Computed values

r²SCAN+rVV10 with PBEsol's Born charges and ε∞ run on B1 MgO with 2 substitutional Be on the Mg sublattice per 16-formula-unit supercell, one quasi-random cell, stress-free, space group Cm, pseudocubic axes a ≤ b ≤ c, single domain at 0 K and fixed strain (remark: this method missed its lab check; r2SCAN+rVV10 misses the rise in permittivity seen in real (Be,Mg)O films) finished: minimum principal static relative permittivity = 9.13, intermediate principal value of the static permittivity tensor = 9.74, maximum static dielectric eigenvalue ε_max = 10.2
DFT-LDA run on BaTiO3 perovskite containing 1 barium vacancy and 1 oxygen vacancy per 8 formula units, lowest arrangement found, stress-free, space group Cm, pseudocubic axes a ≤ b ≤ c, single domain at 0 K and fixed strain (remark: the same calculation in r2SCAN+rVV10 missed its lab check; the cell is polar, so this may be a frozen ferroelectric's response) finished: minimum principal static relative permittivity = 29.4, intermediate principal value of the static permittivity tensor = 142, maximum static dielectric eigenvalue ε_max = 153
DFT-LDA run on rutile TiO2 with 2 Y for Ti and 1 W for Ti in 8 formula units, lowest arrangement found, stress-free, space group Imm2, the ideal rutile cell's axes a ≤ b, single domain at 0 K and fixed strain (remark: the same calculation in r2SCAN+rVV10 missed its lab check; the cell is polar, so this may be a frozen ferroelectric's response; undoped rutile TiO2 comes out much too soft) finished: minimum principal static relative permittivity = 20.2, intermediate principal value of the static permittivity tensor = 46.9, maximum static dielectric eigenvalue ε_max = 68.5
DFT (PBEsol) run on anatase TiO2 supercell of 16 formula units with 1 Ti replaced by Ba and 1 O vacancy, lowest arrangement found, stress-free, space group P1, the ideal anatase cell's axes a ≤ b, single domain at 0 K and fixed strain (remark: the same calculation in r2SCAN+rVV10 missed its lab check; the anatase cell is partly reconstructed; functionals disagree on whether it's polar; the cell is polar, so this may be a frozen ferroelectric's response) finished: minimum principal static relative permittivity = 27.7, intermediate principal value of the static permittivity tensor = 55.1, maximum static dielectric eigenvalue ε_max = 67.3
DFT (PBEsol) run on anatase TiO2 supercell of 12 formula units with 2 Ti replaced by B and 1 O vacancy, lowest arrangement found, stress-free, space group P1, the ideal anatase cell's axes a ≤ b, single domain at 0 K and fixed strain (remark: the same calculation in r2SCAN+rVV10 missed its lab check; the cell is polar, so this may be a frozen ferroelectric's response) finished: minimum principal static relative permittivity = 19.8, intermediate principal value of the static permittivity tensor = 36.2, maximum static dielectric eigenvalue ε_max = 39.1
DFT (PBEsol) run on periodic stack of TiO2 and HfO2 (101) layers sharing one rutile lattice, 2 and 1 cation planes in turn, stress-free, space group P21/c, the ideal rutile cell's axes, single domain at 0 K and fixed strain (remark: the same calculation in r2SCAN+rVV10 missed its lab check; the rutile cell can't hold a distortion that may lower it; undoped rutile TiO2 comes out much too soft) finished: minimum principal static relative permittivity = 79.6, intermediate principal value of the static permittivity tensor = 176, maximum static dielectric eigenvalue ε_max = 320
DFT-LDA run on perovskite SrHfO3 with 2 Sc substituting for Hf and 1 O vacancy per 8 formula units, lowest arrangement found, stress-free, space group Pm, pseudocubic axes a ≤ b ≤ c, single domain at 0 K and fixed strain (remark: the same calculation in r2SCAN+rVV10 missed its lab check) finished: minimum principal static relative permittivity = 22.2, intermediate principal value of the static permittivity tensor = 26.4, maximum static dielectric eigenvalue ε_max = 26.8
r²SCAN+rVV10 with PBEsol's Born charges and ε∞ run on rutile cell of 16 TiO2 formula units with 2 Ti replaced with Al and 1 O atom removed, lowest arrangement found, (100) film at -2% biaxial strain, space group Cm, the ideal rutile cell's axes, single domain at 0 K and fixed strain (remark: this method missed its lab check; the rutile cell can't hold a distortion that may lower it; undoped rutile TiO2 comes out much too soft) finished: minimum principal static relative permittivity = 51.6, intermediate principal value of the static permittivity tensor = 92.2, maximum static dielectric eigenvalue ε_max = 166
DFT (PBEsol) run on rutile cell of 8 TiO2 formula units with 2 Ti replaced with Y and 2 Li inserted interstitially, lowest arrangement found, stress-free, space group Ima2, the ideal rutile cell's axes a ≤ b, single domain at 0 K and fixed strain (remark: the same calculation in r2SCAN+rVV10 missed its lab check; functionals disagree over twofold along one direction; functionals disagree on how polar it is; the cell is polar, so this may be a frozen ferroelectric's response; undoped rutile TiO2 comes out much too soft) finished: minimum principal static relative permittivity = 22.6, intermediate principal value of the static permittivity tensor = 50.0, maximum static dielectric eigenvalue ε_max = 51.5
DFT-LDA run on rutile cell of 8 TiO2 formula units with 2 Ti replaced with Al and 1 O atom removed, lowest arrangement found, (001) film at 0% biaxial strain, space group Cm, the ideal rutile cell's axes a ≤ b, single domain at 0 K and fixed strain (remark: the same calculation in r2SCAN+rVV10 missed its lab check; undoped rutile TiO2 comes out much too soft) finished: minimum principal static relative permittivity = 27.8, intermediate principal value of the static permittivity tensor = 34.5, maximum static dielectric eigenvalue ε_max = 67.4
DFT (PBEsol) run on NaCl-type MgO–CaO superlattice with (110) orientation, 3 and 1 cation planes in turn, stress-free, space group Pmmm, pseudocubic axes a ≤ b, single domain at 0 K and fixed strain (remark: not checked against measurements; r2SCAN+rVV10 misses the rise in permittivity seen in real (Be,Mg)O films) finished: minimum principal static relative permittivity = 13.3, intermediate principal value of the static permittivity tensor = 16.9, maximum static dielectric eigenvalue ε_max = 18.6
DFT-LDA run on B1 MgO with 4 substitutional Be on the Mg sublattice per 16-formula-unit supercell, one quasi-random cell, (111) film at -2% biaxial strain, space group P1, pseudocubic axes a ≤ b ≤ c, single domain at 0 K and fixed strain (remark: the same calculation in r2SCAN+rVV10 missed its lab check; for one orientation of the dopants; r2SCAN+rVV10 misses the rise in permittivity seen in real (Be,Mg)O films) finished: minimum principal static relative permittivity = 8.67, intermediate principal value of the static permittivity tensor = 10.0, maximum static dielectric eigenvalue ε_max = 10.8